[r2SCAN] hexagonal RbAg4In6 (P-6m2, #187), P = 8 GPa: density of states within about 0.4 eV of the Fermi level = 0.283 states/eV per atom
[PBE] orthorhombic HfZrTi2Se8 (Pmm2, #25) (remark: doubtful: the average over energy may be far from the value at the Fermi level itself, and can even change the other way): density of states within about 0.4 eV of the Fermi level = 0.337 states/eV per atom
[PW91] tetragonal CoRuSi4 (I41/amd, #141): density of states within about 0.4 eV of the Fermi level = 0.494 states/eV per atom
[PBE] trigonal ordered Si1.5Ge0.5C (P3m1, #156), P = 20 GPa: density of states within about 0.4 eV of the Fermi level = 0.161 states/eV per atom